Calculated properties

When a Zn atom (with a share of the trapped electrons; neighbours O at 1.83 and 1.87 Å; nearest metal In at 2.59 Å; 2.25 Å from the defect) at an O vacancy (charge 0; the missing O was bonded to 2 In and 1 Zn; nearest metals In at 1.8 Å, Zn at 2.2 Å, In at 2.5 Å, Ga at 3.3 Å and In at 3.6 Å) in amorphous InGaZnO4 of low density (4.75 g/cm³) is calculated with HSE06 on r²SCAN geometries (remark: such values missed their lab check; a learned potential made the glass; includes a lasting rearrangement of the glass; the sign means little, as η is near 1), the quadrupole coupling C_Q of ⁶⁷Zn is 45.5 MHz and the field-gradient asymmetry η is 0.93.
When a Zn atom (bonded to 4 O; 3.76 Å from the defect) at interstitial H (charge -1; as H on metal; nearest metals Zn at 1.6 Å, Zn at 1.7 Å, Zn at 2.7 Å, Zn at 2.8 Å and In at 2.8 Å) in indium zinc oxide (amorphous, 1 In per 5 Zn) is calculated with r2SCAN meta-GGA (remark: such values missed their lab check; a learned potential made the glass; usually not the lowest form at this charge), the quadrupole coupling C_Q of ⁶⁷Zn is -28.5 MHz and the field-gradient asymmetry η is 0.85.
When a Zn atom (bonded to 5 O at 1.97 to 2.38 Å) in gallium zinc oxide (amorphous, 1 Ga per 5 Zn) (defect-free, quenched sample 2) is calculated with LAK on r²SCAN geometries (remark: such values missed their lab check; a learned potential made the glass), the quadrupole coupling C_Q of ⁶⁷Zn is -13.2 MHz.
When a Zn atom (bonded to 3 O; to 4 O without the defect; 1.54 Å from the defect) at an O vacancy (charge 0; the missing O was bonded to 4 Zn; nearest metals Zn at 1.5 Å, Zn at 1.9 Å, Zn at 2.2 Å, Zn at 2.3 Å and Zn at 3.3 Å) in indium zinc oxide (amorphous, 1 In per 3 Zn) is calculated with HSE06 on r²SCAN geometries (remark: such values missed their lab check; a learned potential made the glass; includes a lasting rearrangement of the glass), the quadrupole coupling C_Q of ⁶⁷Zn is 18.8 MHz.
We ran LAK on r²SCAN geometries on a Zn atom (bonded to 4 O; 3.70 Å from the defect) at interstitial H (charge -1; as a hydroxyl; nearest metals Ga at 2.3 Å, In at 2.4 Å, Zn at 2.7 Å, In at 2.7 Å and Zn at 2.8 Å) in amorphous indium gallium zinc oxide with an atomic ratio of In:Ga:Zn = 2:1:2 (remark: such values missed their lab check; a learned potential made the glass; it may ionize in a larger cell; metals trap two of the electrons, and in HSE06 such forms are almost never as stable as charge +1) and found that its quadrupole coupling C_Q of ⁶⁷Zn is 29.9 MHz.
We ran LAK on r²SCAN geometries on a Zn atom (neighbours O at 1.91, 2.01 and 2.05 Å; H at 1.64 Å; nearest metal Ga at 3.00 Å; 1.64 Å from the defect) at an O vacancy holding one H (charge -1; as H on metal; the missing O was bonded to 1 In, 1 Ga and 1 Zn; nearest metals Zn at 1.5 Å, Ga at 1.6 Å, In at 2.4 Å, Ga at 3.1 Å and Zn at 3.3 Å) in amorphous In-Ga-Zn oxide (In:Ga:Zn = 1:3:2) (remark: such values missed their lab check; a learned potential made the glass; the structure isn't a minimum in HSE06; metals trap two of the electrons, and in HSE06 such forms are almost never as stable as charge +1) and found that its quadrupole coupling C_Q of ⁶⁷Zn is -23.5 MHz and its field-gradient asymmetry η is 0.69.
When a Zn atom (bonded to 4 O; 3.99 Å from the defect) at an O vacancy holding one H (charge +1; as H on metal; the missing O was bonded to 4 In; nearest metals In at 1.9 Å, In at 2.3 Å, In at 2.3 Å, In at 2.4 Å and In at 3.8 Å) in amorphous In-Ga-Zn oxide (In:Ga:Zn = 5:1:6) is calculated with HSE06 on r²SCAN geometries (remark: such values missed their lab check; a learned potential made the glass), the quadrupole coupling C_Q of ⁶⁷Zn is -15.2 MHz.
When a Zn atom (bonded to 4 O; 3.94 Å from the defect) at interstitial H (charge -1; as H on metal; nearest metals In at 1.8 Å, In at 1.9 Å, Zn at 2.2 Å, Zn at 2.9 Å and Zn at 3.2 Å) in amorphous indium gallium zinc oxide with an atomic ratio of In:Ga:Zn = 1:1:2 is calculated with HSE06 on r²SCAN geometries (remark: such values missed their lab check; a learned potential made the glass; usually not the lowest form at this charge; includes a lasting rearrangement of the glass), the quadrupole coupling C_Q of ⁶⁷Zn is 17.9 MHz.
When a Zn atom (bonded to 4 O; 3.71 Å from the defect) at an O vacancy (charge 0; the missing O was bonded to 4 Zn; nearest metals Zn at 1.6 Å, Zn at 1.7 Å, Zn at 1.8 Å, Zn at 1.9 Å and Zn at 2.7 Å) in amorphous indium gallium zinc oxide with an atomic ratio of In:Ga:Zn = 1:3:6 is calculated with r2SCAN meta-GGA (remark: such values missed their lab check; a learned potential made the glass), the quadrupole coupling C_Q of ⁶⁷Zn is 26.0 MHz and the field-gradient asymmetry η is 0.32.
When a Zn atom (bonded to 4 O at 1.96 to 2.08 Å) in amorphous In-Ga-Zn oxide (In:Ga:Zn = 4:2:3) (defect-free, quenched sample 5) is calculated with r²SCAN with semicore states (remark: such values missed their lab check; a learned potential made the glass), the quadrupole coupling C_Q of ⁶⁷Zn is -20.4 MHz.
We ran HSE06 on r²SCAN geometries on a Zn atom (bonded to 4 O; 2.84 Å from the defect) at an O vacancy (charge +2; the missing O was bonded to 2 Ga and 2 Zn; nearest metals Ga at 1.8 Å, Ga at 2.4 Å, Zn at 2.5 Å, Zn at 2.8 Å and Zn at 2.8 Å) in gallium zinc oxide (amorphous, 1 Ga per 1 Zn) (remark: such values missed their lab check; a learned potential made the glass; includes a lasting rearrangement of the glass) and found that its quadrupole coupling C_Q of ⁶⁷Zn is -26.7 MHz.
We ran r²SCAN with semicore states on a Zn atom (bonded to 4 O at 1.97 to 2.00 Å) in amorphous indium gallium zinc oxide with an atomic ratio of In:Ga:Zn = 1:1:4 (defect-free, quenched sample 4) (remark: such values missed their lab check; a learned potential made the glass) and found that its quadrupole coupling C_Q of ⁶⁷Zn is 23.1 MHz.